According to r²SCAN, Mo<sub>6</sub>HfS<sub>8</sub> (space group P1) has a computed Kane parameter E<sub>p</sub> for the transition across the lowest direct bandgap of 0.10 eV.
At the HSEsol level, Rb4LiSn8TeBr3Cl16 (space group P1) (remark: without LO-TO splitting) shows a top zone-centre optical mode of 404 cm-1.
At the HSEsol level, Zr2TiN4 (space group Pnma) shows a computed smallest valence-to-conduction band separation at the same k-point of 1.84 eV, a computed band gap including spin-orbit coupling of 1.80 eV, a volumetric mass density of 6.04 g/cm^3 and a decomposition energy ΔE<sub>d</sub> (compound minus competing phases) of 59 meV/atom.
At the Boltzmann equation in r2SCAN, with V's mass set to 181 level, sulvanite-type copper vanadium telluride (space group P-43m) (temperature: 300, mass of: V, mass: 181.0) shows a coherence fraction κ<sub>C</sub>/(κ<sub>P</sub> + κ<sub>C</sub>) at room temperature from r2SCAN BTE calculations with one element's mass modified of 0.82 %, a Γ<sub>4ph</sub>/Γ<sub>total</sub> of heat-carrying phonons at room temperature (r2SCAN, BTE, mass of one element changed) of 9.0 %, a κ-weighted median phonon MFP at room temperature with mass substitution on one element (Boltzmann transport, r2SCAN meta-GGA) of 108.7 nm, a BTE-calculated LTC along the a axis at room temperature using r2SCAN with one element assigned a different mass of 5.81 W/(m·K), a b-axis lattice thermal conductivity at room temperature (BTE, r2SCAN) with the atomic mass of one element changed of 5.81 W/(m·K) and a lattice thermal conductivity along the c axis at room temperature (BTE, r2SCAN, one element's mass modified) of 5.81 W/(m·K).